Computed values

Compound, Space group, Case, Functional, Remark, Work function φ [eV]
LaCoAl(100) slab, P21/c, 9.4 Å film, r2SCAN+rVV10, -, 2.72
Fe3Pt2Ni(100) slab, C2/m, 12.8 Å film, r2SCAN+rVV10, -, 5.03
Pt2Pd4In, C2/m, "(110) surface, 10.7 Å film", mBEEF, -, 4.85
beta-PbO2, P42/mnm, "(110) surface, 3.5 Å film", PBEsol, -, 6.41
Nb3N, Pnma, "(001) surface, 8.1 Å film", r2SCAN+SOC, -, 3.54
PtNi2(100) slab, C2/m, 3.9 Å film, PBEsol, -, 4.89
SrNi2Ge(11-20) slab, R-3m, 8.2 Å film, HSE06, -, 3.33
Ca5Pd2(001) slab, C2/c, 11.3 Å film, r²SCAN, -, 2.91
ZrAg4(110) slab, I4/m, 13.9 Å film, r²SCAN, -, 4.40
Sc3HfC2S2(11-20) slab, P3m1, 8.5 Å film, HSE06, -, 3.15
Ti3Ru2(110) slab, P4/mmm, 8.6 Å film, HSE06, -, 4.40
AgInSe2(11-20) slab, R-3m, 9.9 Å film, LDA, doubtful, 5.11